Computed values

tetragonal TlInSe2 (I4/mcm) by HSE => calculated smallest direct band-gap energy Eg,dir 1.10 eV, calculated Eg (with SOC) 0.89 eV, calculated minimum vertical band gap in the presence of SOC 0.89 eV [measured: smallest direct gap 1.36 eV (TlSe type, single crystal, forbidden direct transition, extrapolated to zero pressure, optical absorption), band gap 1.2 eV (indirect)]